## TaW4 (space group I4/mmm, no. 139)
HSE06 results
DOS within ~0.2 eV of EF: 0.277 states/eV per atom

## CaMgPd2Al2 (space group P-3m1, no. 164)
HISS results
DOS within ~0.2 eV of EF: 0.322 states/eV per atom

## InGaSbN (space group P4/nmm, no. 129)
HISS results
DOS within ~0.2 eV of EF: 0.195 states/eV per atom
elastic stiffness constant C11: 99.17 GPa
elastic stiffness constant C12: 122.3 GPa
elastic stiffness constant C13: 37.87 GPa
elastic stiffness constant C33: 47.76 GPa
elastic stiffness constant C44: 39.50 GPa

## WRu2Pt (space group P4/mmm, no. 123)
BEEF-vdW results
DOS within ~0.2 eV of EF: 0.515 states/eV per atom
average Fermi velocity: 5.160 10⁵ m/s
ħω_p (directional average): 5.420 eV
Drude ħω_p (ab-plane component): 5.587 eV
bare c-axis plasma frequency ωp,c: 5.069 eV
orientationally averaged ρλ figure of merit: 10.92 10⁻¹⁶ Ω m²

## Sn2SSe2Te (space group P3m1, no. 156)
r2SCAN+D3(BJ) results
DOS within ~0.2 eV of EF: 0.154 states/eV per atom

## Ru2AuGa4 (space group I4/mmm)
r2SCAN results
DOS within ~0.2 eV of EF: 0.480 states/eV per atom

## Ta6NiPt3 (space group Amm2, no. 38), (100) plane strained biaxially by +1.5%, remaining dimensions unchanged
r2SCAN results
DOS within ~0.2 eV of EF: 0.781 states/eV per atom
strain energy: 11.76 meV/atom
avg. in-plane stress (+ = tension): 7.199 GPa

## VRu (space group P4/mmm)
HISS+SOC results
DOS within ~0.2 eV of EF: 0.848 states/eV per atom
average Fermi velocity: 4.786 10⁵ m/s

## Sb (antimony) (space group I4/mmm, no. 139)
LDA results
DOS within ~0.2 eV of EF: 0.651 states/eV per atom
average Fermi velocity: 14.24 10⁵ m/s

## Ni2Ga2Sn (space group P-3m1), -4.5% biaxial strain in the (0001) plane, other dimensions held
PBEsol results
DOS within ~0.2 eV of EF: 0.235 states/eV per atom
strain energy: 59.32 meV/atom
avg. in-plane stress (+ = tension): -15.88 GPa

## MoRuIrO6 (space group P3m1, no. 156), -0.5% isotropic strain within the (0001) plane
PBEsol+U results
DOS within ~0.2 eV of EF: 0.269 states/eV per atom
spin polarisation of the electronic states near the Fermi level: 5.87 %
largest atomic spin magnetic moment: 1.883 Bohr magnetons

## HgPbSn2Te4 (space group P2/m, no. 10)
r2SCAN results
DOS within ~0.2 eV of EF: 0.308 states/eV per atom

## RuTiAl (space group I4mm, no. 107), applied [110]–[001] shear of +4.5%
LAK results
DOS within ~0.2 eV of EF: 0.377 states/eV per atom
average Fermi velocity: 2.739 10⁵ m/s
spin polarisation of the electronic states near the Fermi level: 28.57 %
largest atomic spin magnetic moment: 0.627 Bohr magnetons

## Ru3Pt2Ni (space group P4/mmm, no. 123)
mBEEF results
DOS within ~0.2 eV of EF: 1.096 states/eV per atom

## CaCu2GeSi (space group I4mm, no. 107)
r2SCAN results
DOS within ~0.2 eV of EF: 0.292 states/eV per atom
ħω_p (directional average): 5.945 eV
Drude ħω_p (ab-plane component): 5.510 eV
bare c-axis plasma frequency ωp,c: 6.731 eV
orientationally averaged ρλ figure of merit: 12.49 10⁻¹⁶ Ω m²
basal-plane resistivity scaling figure of merit (ρ0λ): 14.37 10⁻¹⁶ Ω m²

## YPdP (space group P63/mmc), +1% biaxial strain in the (0001) plane
HSE06 results
remark: doubtful: the k-mesh, or the interpolation on it, may be too coarse
DOS within ~0.2 eV of EF: 0.261 states/eV per atom

## SnCu (space group P6/mmm, no. 191)
LDA results
DOS within ~0.2 eV of EF: 0.381 states/eV per atom
energy relative to the P63/mmc phase: 115.7 meV/atom

## ZrTiRu (space group I4mm)
r2SCAN+SOC results
DOS within ~0.2 eV of EF: 0.895 states/eV per atom
average Fermi velocity: 3.093 10⁵ m/s

## Zn2Ge (space group Fm-3m)
PBEsol results
DOS within ~0.2 eV of EF: 0.211 states/eV per atom
average Fermi velocity: 10.35 10⁵ m/s
G_VRH: 14.83 GPa
Young's modulus E in the Hill approximation: 41.67 GPa
elastic stiffness constant C11: 85.91 GPa
elastic stiffness constant C12: 66.67 GPa

## Pt3Al (space group Pm-3m)
LDA results
DOS within ~0.2 eV of EF: 0.649 states/eV per atom
average Fermi velocity: 3.954 10⁵ m/s

## NiAl (space group Amm2)
HSE06 results
DOS within ~0.2 eV of EF: 0.378 states/eV per atom

## LaRhPb3 (space group I4mm)
r2SCAN+rVV10+SOC results
DOS within ~0.2 eV of EF: 0.337 states/eV per atom

## Ta3Ag (space group Pm-3n, no. 223)
r2SCAN results
DOS within ~0.2 eV of EF: 1.463 states/eV per atom

## Zr4In2BN (space group P-3m1)
r2SCAN+rVV10 results
DOS within ~0.2 eV of EF: 0.380 states/eV per atom

## A15 V3Sn (space group Pm-3n, no. 223), +0.5% isotropic strain within the (001) plane
r2SCAN+SOC results
DOS within ~0.2 eV of EF: 1.400 states/eV per atom
strain energy: 0.642 meV/atom
avg. in-plane stress (+ = tension): 1.280 GPa

## Co7Al (space group Fm-3m)
optB88-vdW results
DOS within ~0.2 eV of EF: 1.335 states/eV per atom
spin polarisation of the electronic states near the Fermi level: -63.55 %
largest atomic spin magnetic moment: 1.422 Bohr magnetons

## Mo6B3C (space group Amm2)
OFR2 results
DOS within ~0.2 eV of EF: 0.506 states/eV per atom

## Sr2BeSb2 (space group Cmc21, no. 36)
r2SCAN results
DOS within ~0.2 eV of EF: 0.058 states/eV per atom

## Hf2Ti2O (space group P4/mmm, no. 123)
rev-vdW-DF2 results
DOS within ~0.2 eV of EF: 0.833 states/eV per atom

## Rh2PtCuAl4 (space group C222, no. 21)
r2SCAN results
DOS within ~0.2 eV of EF: 0.291 states/eV per atom

## Be5Ti (space group P6/mmm, no. 191), fixed Be5Zr cell
PBEsol results
DOS within ~0.2 eV of EF: 0.348 states/eV per atom

## NbCo5 (space group Cmmm)
r2SCAN results
DOS within ~0.2 eV of EF: 0.654 states/eV per atom
spin polarisation of the electronic states near the Fermi level: -59.81 %
largest atomic spin magnetic moment: 1.762 Bohr magnetons